First-principles data

short-circuited CoSi2(001)/Hf0.5Zr0.5O2(001)/CoSi2(001) capacitor with a ferroelectric Pca2_1 film and Co-terminated electrodes, 8 cation planes thick, ordered alloy, fluorite-type CoSi2 strained to fit the film, abrupt single-domain model, polarization counted from cubic fluorite, polarized from bottom to top, with one O moved from the film's outermost layer into the electrode at the bottom interface, one per 53 Å², neutral cell, planes counted from the interface that the polarization points away from / r²SCAN+rVV10 (remark: not checked against measurements; the electrode is strained by up to 5.1%) / mean Bader charge per cation in cation plane 7 2.67 e / mean Bader charge per cation in cation plane 8 2.40 e
polar Pca2_1 HfO2(001) slab between two RuAl(110) electrodes held at the same potential, ferroelectric thickness 8 cation layers, mismatch strain applied to CsCl-type RuAl, abrupt junctions, one domain, P referred to centrosymmetric cubic fluorite, layer 1 next to the electrode that P points away from / r²SCAN+rVV10 (remark: not checked against measurements) / mean Bader charge per cation in cation plane 7 2.65 e / mean Bader charge per cation in cation plane 8 2.34 e